First-principles data

CdPbTeO$_6$ (P312, #149) by HSE06 hybrid DFT → calculated band-gap energy 2.28 eV